First-principles data

Q: What does HSE06 hybrid DFT give for Mn5Si3-type Nb5Si3?
A: The mean density of states in a window of roughly ±0.4 eV centred on E_F is 0.498 states/eV per atom.

Q: What does DFT (PBEsol) give for trigonal ScInB2N4 in P3m1 (remark: doubtful)?
A: The average ε_∞ is 7.441 and the n_∞ (orientational average) is 2.728.